hexagonal AgRh(CO3)2 (space group #176) / r²SCAN / density 5.00 g/cm³ / energy above competing phases 2 meV/atom / cohesive energy 5.16 eV/atom
trigonal antimony(III) iodide / rev-vdW-DF2 / density 5.07 g/cm³ / energy above competing phases -125 meV/atom; vs experiment: density = 4.848 g/cm³ (trigonal, single crystal, 297 K, specific gravity)
NaAsSe2 (space group Cc) / r²SCAN+rVV10 / density 4.13 g/cm³ / energy above competing phases -34 meV/atom / cohesive energy 3.04 eV/atom
monoclinic Bi2HgSe2Br4 (space group #12) / r²SCAN / density 6.63 g/cm³ / energy above competing phases 19 meV/atom / cohesive energy 2.34 eV/atom
tetragonal MgRuRhSb (space group #129) / r²SCAN+rVV10 / density 9.51 g/cm³ / energy above competing phases 25 meV/atom / cohesive energy 4.69 eV/atom / states at Fermi level 0.29 per eV per atom
orthorhombic TeCl2 (tellurium(II) chloride) (space group #34) / r²SCAN+D4 / density 3.68 g/cm³ / energy above competing phases 199 meV/atom
tetragonal Zr2PtGa2 (space group #127) / r²SCAN / density 9.63 g/cm³ / energy above competing phases 19 meV/atom / cohesive energy 5.47 eV/atom / states at Fermi level 0.33 per eV per atom
triclinic CsBrCl4 (space group #2) / r²SCAN / density 2.94 g/cm³ / energy above competing phases 0 meV/atom / cohesive energy 2.08 eV/atom
monoclinic SnGeF4 (space group #4) / optB86b-vdW / density 4.39 g/cm³
trigonal Sc2PCl2 (space group #164) / rev-vdW-DF2 / density 3.02 g/cm³ / states at Fermi level 0.29 per eV per atom
Ga5Al6 (space group I4/mmm) / r²SCAN / density 4.60 g/cm³ / cohesive energy 3.18 eV/atom / states at Fermi level 0.294 per eV per atom
orthorhombic BaZn5 (space group #63) / r²SCAN / density 6.54 g/cm³ / energy above competing phases -40 meV/atom / cohesive energy 1.83 eV/atom / states at Fermi level 0.37 per eV per atom
orthorhombic NaMgSc(CN2)F4 (space group #62) / r²SCAN / density 2.63 g/cm³ / energy above competing phases 58 meV/atom / cohesive energy 5.34 eV/atom
Cd3Te3O8Cl2 (space group P21212) / r²SCAN+D4 / density 5.89 g/cm³ / energy above competing phases 41 meV/atom
ZrCuSnSb (space group P4/nmm) / PBE / density 7.95 g/cm³ / energy above competing phases 28 meV/atom / cohesive energy 4.24 eV/atom / states at Fermi level 0.15 per eV per atom
tetragonal MnAl2 (space group #139), spin polarization neglected / r²SCAN / density 4.66 g/cm³ / cohesive energy 3.53 eV/atom / states at Fermi level 2.237 per eV per atom